First-principles data

[an optimally tuned hybrid (PBE-based, with a spin-orbit correction)] Cd2HgRb2Te4 (Ibam): calculated lowest direct band gap minus fundamental band gap from the optimally tuned hybrid = 0.00 eV
[an optimally tuned hybrid (PBE-based, with a spin-orbit correction)] CdCaO2 (Fd-3m): calculated lowest direct band gap minus fundamental band gap from the optimally tuned hybrid = 0.53 eV
[an optimally tuned hybrid (PBE-based, with a spin-orbit correction)] LiSiSe2 (P-1): calculated lowest direct band gap minus fundamental band gap from the optimally tuned hybrid = 0.10 eV
[an optimally tuned hybrid (PBE-based, with a spin-orbit correction)] RbCs6SiAs7S15 (P1): calculated lowest direct band gap minus fundamental band gap from the optimally tuned hybrid = 0.05 eV
[an optimally tuned hybrid (PBE-based, with a spin-orbit correction)] TaCu2AgTe4 (P-42m): calculated lowest direct band gap minus fundamental band gap from the optimally tuned hybrid = 0.65 eV
[an optimally tuned hybrid (PBE-based, with a spin-orbit correction)] Hg9O2F14 (P-3): calculated lowest direct band gap minus fundamental band gap from the optimally tuned hybrid = 0.07 eV
[an optimally tuned hybrid (PBE-based, with a spin-orbit correction)] Cs2GeTeSe2 (C2/m): calculated lowest direct band gap minus fundamental band gap from the optimally tuned hybrid = 0.08 eV
[an optimally tuned hybrid (PBE-based, with a spin-orbit correction)] As17H17S23 (P1): calculated lowest direct band gap minus fundamental band gap from the optimally tuned hybrid = 0.00 eV